DFT results

Compound & Symmetry & Functional & Remark & net magnetization [μ_B/atom] \\
\hline
orthorhombic Cu$_{3}$Sr$_{2}$O$_{5}$ & Cmmm & r²SCAN+U & - & 0.00 \\
monoclinic Pd$_{5}$Si & C2/m & r2SCAN & - & 0.00 \\
orthorhombic Ti$_{2}$Hg$_{3}$O$_{7}$ & Cmc2$_{1}$ & r²SCAN+rVV10 & - & 0.00 \\
triclinic Ta$_{6}$Cu$_{11}$O$_{26}$ & P-1 & r²SCAN+U & - & 0.00 \\
BaPd4Tl2 & I4/mcm & r2SCAN & - & 0.00 \\
trigonal AlGeO$_{3}$ & P-31m & r2SCAN & - & 0.00 \\
CdAl4P4Se & Cm & r²SCANh & - & 0.00 \\
Fe11Si5 & Pm-3m & r2SCAN & the magnetic order is undecided & 0.99 \\